DFT results

[r²SCAN+rVV10] α-cristobalite SiO2(101) with 4.9 single silanols per nm², reaction O-H* + SiMe3(OMe) → O-SiMe2(OMe)* + CH4 (first ligand exchange), 1.63 nm² cell: r(Si-O), bond formed, in the product geometry = 1.62 Å